Calculations on an O atom (neighbours Ga at 1.81 Å (which has 4 O), In at 2.05 Å (6 O), In at 2.08 Å (6 O); 3.52 Å from the defect) at an O vacancy (charge +2; the missing O was bonded to 2 In and 1 Ga; nearest metals Ga at 1.9 Å, In at 2.5 Å, In at 2.8 Å, In at 3.2 Å and In at 3.6 Å) in amorphous In-Ga oxide (In:Ga = 2:1) with r2SCAN with half a core hole (remark: such values missed their lab check; a learned potential made the glass; includes a lasting rearrangement of the glass) yield a change in oxygen K-edge X-ray absorption onset energy from that of the same atom without the defect of -0.37 eV and a change in oxygen K-edge X-ray absorption centroid energy from that of the same atom without the defect of 0.40 eV.
Calculations on an O atom (neighbours Ga at 1.77 Å (which has 3 O), Zn at 1.96 Å (4 O), In at 2.19 Å (5 O); 3.48 Å from the defect) at an O vacancy (charge +2; the missing O was bonded to 1 Ga and 2 Zn; nearest metals Zn at 2.2 Å, Ga at 2.7 Å, Zn at 2.8 Å, Zn at 3.0 Å and Ga at 3.5 Å) in amorphous InGaZnO4 (cooled at 3 K/ps) with LAK with a full core hole on r2SCAN geometries (remark: such values missed their lab check; a learned potential made the glass; includes a lasting rearrangement of the glass) yield a change in oxygen K-edge X-ray absorption onset energy from that of the same atom without the defect of -0.37 eV and a change in oxygen K-edge X-ray absorption centroid energy from that of the same atom without the defect of -0.07 eV.